Calculated properties

a-B0.9Al0.1N/GaN insulator-semiconductor interface by dielectric-dependent PBE0 (remark: a learned potential made the glass) → calculated energy gap of the insulator 4.910 eV
a-Zr0.6Y0.4O1.8/ML MoS2 insulator-semiconductor interface by dielectric-dependent PBE0 (remark: a learned potential made the glass; this method failed its lab check) → calculated energy gap of the insulator 5.691 eV
amorphous Lu2Zr2O7 on SiGe by dielectric-dependent PBE0 (remark: a learned potential made the glass; this method failed its lab check) → calculated energy gap of the insulator 5.848 eV
a-Dy0.9Al0.1O1.5/GaN insulator-semiconductor interface by dielectric-dependent PBE0 (remark: a learned potential made the glass; 4f levels left out) → calculated energy gap of the insulator 5.595 eV